When Y2CuGa5 in I4mm is calculated with r2SCAN, the unscreened free-carrier plasma energy ħω_p is 3.90 eV, the smallest principal value of unscreened ħω_p is 3.83 eV, the lowest bulk plasmon energy is 13.99 eV, the −ε′/ε″ (633 nm) is 0.22, the solar absorptance αs (opaque) is 35 % and the light transmittance τv of a 10 nm layer is 13 %. We ran r2SCAN on MgPd2In in Fm-3m and found that its number of electrons in occupied 4d states per Pd atom is 9.5, its mean energy of the filled palladium 4d states measured from the Fermi level is -3.22 eV, its number of electrons in occupied 5s states per In atom is 1.2, its mean energy of the filled indium 5s states measured from the Fermi level is -6.40 eV, its number of electrons in occupied 5p states per In atom is 2.5 and its mean energy of the filled indium 5p states measured from the Fermi level is -3.27 eV. When C9H12N6O5 in P-1 is calculated with HSE06, the computed bandgap is 3.33 eV. When Rb2TiI6 in Fm-3m is calculated with r2SCAN+rVV10, the average Bader charge of Rb is 0.86 e, the average Bader charge of Ti is 1.75 e and the average Bader charge of I is -0.58 e. We ran r2SCAN on Nb3Se4 in P6_3/m and found that its volume-specific absorption cross-section σ_abs/V of a small sphere in H₂O (400–700 nm) is 12 μm²/μm³ and its volume-specific absorption cross-section σ_abs/V of a small sphere in H₂O (700–1350 nm) is 3.5 μm²/μm³. We ran r2SCAN on Ca2IrAl3 in P6_3/mmc and found that its enthalpy of formation is -0.65 eV per atom. We ran r2SCAN on SrMnN2 in Cmce and found that its average Bader charge of Sr is 1.51 e, its average Bader charge of Mn is 1.39 e and its average Bader charge of N is -1.45 e. When CaPaAsO2 in I4mm is calculated with r2SCAN, the absolute value of the nuclear quadrupole coupling constant of arsenic is 28.3 MHz, the position of the highest-frequency peak in the arsenic NQR spectrum is 14.1 MHz, the electric field gradient (EFG) Vzz at oxygen nuclei is -2.00 ×10²¹ V/m², the asymmetry parameter η of the O EFG tensor is 0.20, the absolute value of the nuclear quadrupole coupling constant of oxygen is 1.24 MHz and the position of the highest-frequency peak in the oxygen NQR spectrum is 0.369 MHz.